Computed values

tetragonal (P42/nmc) HfO2 with Sn on 6.25% of the cation sites, clamped to the polar phase's (111) plane at +2% biaxial strain, in its own lowest orientation, one quasi-random Hf30Sn2O64 cell by r2SCAN+rVV10 (remark: the tetragonal cell is distorted, and is tetragonal only on average) -> effective coordination number of Sn 5.8, mean bond length of Sn 2.057 Å, effective coordination number of Hf 6.4, mean bond length of Hf 2.125 Å, effective coordination number of O 3.2, mean bond length of O 2.123 Å